Computed values

When antisite disorder in Al3Ru2 (I4/mmm) (chemical long-range order 0.90 (1 ordered, 0 random), spin-polarized from a ferromagnetic start) is calculated with GGA-PBEsol (remark: relaxed without spin), the d_min(Ru–Ru) is 2.56 Å, the closest Ru···Al contact is 2.36 Å and the d_min(Al–Al) is 2.58 Å.